Simulation summary

Calculations on ruthenium tetraoxide (space group No. 15) (+1.5% strain along the [100] axis, no transverse cell relaxation) with LDA yield a theoretical band gap of 2.4 eV. With GW (G₀W₀@PBE), we obtain for gallium scandium nitride (Ga2Sc3N5) (space group No. 12) (at the lattice parameters of Ga2Al3N5) a theoretical band gap of 1.8 eV. With GGA-PBEsol, we obtain for CoFeAs (space group F-43m) a theoretical band gap of 0.0 eV. With AM05, we obtain for titanium ruthenium silicide (TiRu6Si5) (space group No. 65) (+1% strain applied along the [010] axis) a theoretical band gap of 0.0 eV. Calculations on Cu2TiF6 (space group P-31m) with HSE yield a theoretical band gap of 2.0 eV. With vdW-DF2, we obtain for Ti2FeCo (space group P4/mmm) (on the lattice of Ti2FeIr) a theoretical band gap of 0.0 eV. Calculations on Co2BiAsS2 (space group No. 4) with TASK yield a theoretical band gap of 0.6 eV. Calculations on Ti2ZnN MAX phase (biaxially strained by -1% in the (0001) plane) with r²SCAN yield a theoretical band gap of 0.0 eV.